Calculated properties

calcium nitride (Ca3N2) (space group P63/mmc) by r²SCAN -> C33 106.0 GPa, C44 42.91 GPa, Voigt-Reuss-Hill Poisson ratio ν_VRH 0.303, longitudinal sound velocity vl (polycrystalline) 6.701 km s⁻¹, polycrystalline transverse sound velocity 3.564 km s⁻¹, ΘD (elastic) 443.5 K
Li2ZrP2 (space group P-3m1) by PBEsol -> C33 112.2 GPa, C44 52.07 GPa, Voigt-Reuss-Hill Poisson ratio ν_VRH 0.212, longitudinal sound velocity vl (polycrystalline) 6.368 km s⁻¹, polycrystalline transverse sound velocity 3.850 km s⁻¹, ΘD (elastic) 497.6 K
RbCa2O6At (space group R-3) by PBEsol -> C33 118.6 GPa, C44 31.05 GPa, Voigt-Reuss-Hill Poisson ratio ν_VRH 0.276, longitudinal sound velocity vl (polycrystalline) 4.705 km s⁻¹, polycrystalline transverse sound velocity 2.616 km s⁻¹, ΘD (elastic) 339.7 K
Mg3CdB8 (space group P6/mmm) by BEEF-vdW -> C33 266.9 GPa, C44 49.92 GPa, highest Gamma-point phonon wavenumber of the calculated cell 748.0 1/cm, mixing energy relative to MgB2 and CdB2 in the P6/mmm structure 16.72 meV/atom, Voigt-Reuss-Hill Poisson ratio ν_VRH 0.227, longitudinal sound velocity vl (polycrystalline) 8.676 km s⁻¹
Zr3Nb2MoN6 (space group P3m1) by PBEsol -> C33 546.7 GPa, C44 85.76 GPa, Voigt-Reuss-Hill Poisson ratio ν_VRH 0.319, longitudinal sound velocity vl (polycrystalline) 7.579 km s⁻¹, polycrystalline transverse sound velocity 3.909 km s⁻¹, ΘD (elastic) 586.8 K
Y2ZnAl3 (space group P63/mmc) by HSE06 -> C33 124.2 GPa, C44 53.29 GPa, Voigt-Reuss-Hill Poisson ratio ν_VRH 0.217, longitudinal sound velocity vl (polycrystalline) 5.769 km s⁻¹, polycrystalline transverse sound velocity 3.470 km s⁻¹, ΘD (elastic) 420.2 K
MgGa2GeN4 (space group I-4) by PBEsol -> C33 252.2 GPa, C44 134.5 GPa, Voigt-Reuss-Hill Poisson ratio ν_VRH 0.271, longitudinal sound velocity vl (polycrystalline) 7.529 km s⁻¹, polycrystalline transverse sound velocity 4.218 km s⁻¹, ΘD (elastic) 618.5 K
La2RhAuC (space group P4/mmm) by HSE06 -> C33 321.3 GPa, C44 23.85 GPa, Voigt-Reuss-Hill Poisson ratio ν_VRH 0.319, longitudinal sound velocity vl (polycrystalline) 4.213 km s⁻¹, polycrystalline transverse sound velocity 2.173 km s⁻¹, ΘD (elastic) 258.1 K